DFT results

[LAK on r²SCAN geometries] amorphous In-Ga-Zn-O (In:Ga:Zn = 2:1:3), O atom (neighbours Zn at 1.86 Å (which has 4 O), Ga at 2.01 Å (5 O), Zn at 2.02 Å (4 O), Zn at 2.36 Å (4 O); 2.51 Å from the defect) at interstitial H (charge -1; as H on metal; nearest metals Zn at 1.6 Å, Zn at 1.7 Å, Zn at 2.8 Å, Zn at 2.8 Å and Ga at 3.0 Å) (remark: such values missed their lab check; a learned potential made the glass; usually not the lowest form at this charge): ¹⁷O QCC (C_Q) = 3.59 MHz, η (EFG) = 0.16